Computed values

chlorine-on-oxygen substitutional defect in InGaZnO4 (amorphous), O site originally coordinated by two Ga at 1.83 and 1.85 Å and one Zn at 1.96 Å by HSE06 (relaxed in HSE06) (remark: a learned potential made the glass; not checked against measurements; one site in one model) => Fermi level, counted upwards from the conduction band minimum, at which the ion takes two electrons and parts into a neutral O vacancy and a distant ion (charge +1) 0.51 eV
single Cl-for-O substitution in an amorphous oxide with cation composition In:Ga:Zn = 1:1:4, in place of an O atom that was bonded to two Zn (1.97, 1.97 Å) and two In (2.08, 2.48 Å) by HISS (remark: a learned potential made the glass; not checked against measurements; one site in one model; includes a lasting rearrangement of the glass) => Fermi level, counted upwards from the conduction band minimum, at which the ion takes two electrons and parts into a neutral O vacancy and a distant ion (charge +1) 0.05 eV
Cl on O's site in amorphous In-Ga-Zn oxide (In:Ga:Zn = 4:1:1), at an O site originally bonded to In at 2.12 Å, In at 2.15 Å, In at 2.17 Å, In at 2.20 Å by HISS (remark: a learned potential made the glass; not checked against measurements; one site in one model; includes a lasting rearrangement of the glass) => Fermi level, counted upwards from the conduction band minimum, at which the ion takes two electrons and parts into a neutral O vacancy and a distant ion (charge +1) 1.00 eV
Cl on O's site in amorphous In-Ga oxide (In:Ga = 1:5), at an O site originally bonded to Ga at 1.87 Å, Ga at 1.89 Å, In at 2.13 Å by r²SCAN (remark: a learned potential made the glass; not checked against measurements; one site in one model; includes a lasting rearrangement of the glass) => Fermi level, counted upwards from the conduction band minimum, at which the ion takes two electrons and parts into a neutral O vacancy and a distant ion (charge +1) 0.55 eV
substitutional fluorine impurity (F_O) in an amorphous oxide of In and Zn in the atomic ratio 1:3, in place of an O atom that was bonded to two Zn (1.92, 2.15 Å) and two In (2.17, 2.43 Å) by HSE06 (relaxed in HSE06) (remark: a learned potential made the glass; not checked against measurements; one site in one model) => Fermi level, counted upwards from the conduction band minimum, at which the ion takes two electrons and parts into a neutral O vacancy and a distant ion (charge +1) 0.81 eV
single Cl-for-O substitution in an amorphous oxide with cation composition In:Ga:Zn = 1:4:1, oxygen site, original nearest neighbors: Ga 1.91 Å, Zn 1.92 Å, In 2.44 Å by DD-PBE0 (remark: a learned potential made the glass; not checked against measurements; one site in one model) => Fermi level, counted upwards from the conduction band minimum, at which the ion takes two electrons and parts into a neutral O vacancy and a distant ion (charge +1) 0.22 eV
Cl on O's site in amorphous In-Zn oxide (In:Zn = 1:5), at an O site originally bonded to Zn at 1.94 Å, Zn at 1.94 Å, Zn at 2.03 Å, Zn at 2.14 Å by HSE06 (relaxed in HSE06) (remark: a learned potential made the glass; not checked against measurements; one site in one model; includes a lasting rearrangement of the glass) => Fermi level, counted upwards from the conduction band minimum, at which the ion takes two electrons and parts into a neutral O vacancy and a distant ion (charge +1) 1.20 eV